1. β-gallium sesquioxide [C2/m], Cl_O–Ca_Ga pair, charge +2, spin 1, on the Ga site with 4 O at a mean 1.84 Å and the O site with 3 Ga at a mean 1.91 Å, about C1 symmetry, nucleus: Cl with 2 Ga at 2.36 Å and 1 Ca at 2.60 Å, part of the defect, 3.13 Å from the atom with the most spin: r²SCAN on HSE06 geometries (remark: the isotropic part lacks core polarization; in a test radical the isotropic part was over 25% off the all-electron value) isotropic hyperfine parameter A_iso of chlorine-35 0.09 MHz, b(³⁵Cl) (with A∥ = a + 2b) 0.75 MHz